Crystal & Space group & System & Theory & Remark & Result \\
\hline
bcc Sn & Im-3m & - & AM05 & - & density of states within about 0.2 eV of the Fermi level 0.587 states/eV per atom; mean Fermi velocity 14.68 10⁵ m/s \\
ordered LuTe$_{0.5}$S$_{0.5}$ & R-3m & - & optB88-vdW & - & density of states within about 0.2 eV of the Fermi level 0.344 states/eV per atom; mean Fermi velocity 3.537 10⁵ m/s \\
ordered AlTe$_{0.5}$S$_{0.5}$ & P4/mmm & in the unit cell of Hg$_2$TeS & r²SCAN & - & density of states within about 0.2 eV of the Fermi level 0.358 states/eV per atom; mean Fermi velocity 8.667 10⁵ m/s \\
SrPdSb & P63/mmc & - & HSE & - & density of states within about 0.2 eV of the Fermi level 0.445 states/eV per atom \\
Ge2TeSe6 & P-31m & - & PBEsol+SOC & - & density of states within about 0.2 eV of the Fermi level 0.169 states/eV per atom \\
Ti3S4SeTe & P3m1 & - & TASK & - & density of states within about 0.2 eV of the Fermi level 0.293 states/eV per atom \\
Mn$_2$CoIn & F-43m & (001)-plane biaxial strain: -1.2% & GGA-PBEsol & doubtful & density of states within about 0.2 eV of the Fermi level 0.579 states/eV per atom; mean Fermi velocity 1.781 10⁵ m/s; spin polarisation near the Fermi level 12.40 %; largest spin moment on one atom 3.068 μB; energy relative to the unstrained cell 1.650 meV/atom; mean in-plane stress, positive in tension -1.308 GPa \\
La$_3$Pd$_2$ & I4/mmm & in the unit cell of La$_3$Cu$_2$ & r²SCAN & - & density of states within about 0.2 eV of the Fermi level 1.175 states/eV per atom \\
ordered Hf$_{0.5}$Zr$_{0.5}$ZnGa$_2$ & I4/mmm & (110)-plane biaxial strain: -0.5% & r²SCAN & - & density of states within about 0.2 eV of the Fermi level 0.240 states/eV per atom; energy relative to the unstrained cell 0.738 meV/atom; mean in-plane stress, positive in tension -1.289 GPa \\
TaWCo3Cu & R3m & - & GGA-PBEsol & - & density of states within about 0.2 eV of the Fermi level 1.346 states/eV per atom; spin polarisation near the Fermi level 3.45 %; largest spin moment on one atom 0.139 μB \\
BaIn4P2 & C2/m & - & r²SCAN & - & density of states within about 0.2 eV of the Fermi level 0.374 states/eV per atom \\
Y4AuZn & P4/mmm & - & GGA-PBEsol & - & density of states within about 0.2 eV of the Fermi level 1.520 states/eV per atom \\
NbSnSe$_4$ & C2/m & - & r²SCAN+rVV10 & - & density of states within about 0.2 eV of the Fermi level 0.406 states/eV per atom \\
Ti$_2$FeN & R-3m & - & r²SCAN & - & density of states within about 0.2 eV of the Fermi level 0.538 states/eV per atom; mean Fermi velocity 2.804 10⁵ m/s; spin polarisation near the Fermi level 16.24 %; elastic constant C11 342.9 GPa; elastic constant C12 101.8 GPa; elastic constant C13 57.93 GPa \\
Ti$_3$SbO$_2$ & P-3m1 & pressurized to 9 GPa & optB88-vdW & - & density of states within about 0.2 eV of the Fermi level 0.807 states/eV per atom \\
RuCrAs$_2$ & Pmc2$_1$ & in the unit cell of RuCrP$_2$ & v2-sregTM & - & density of states within about 0.2 eV of the Fermi level 0.809 states/eV per atom \\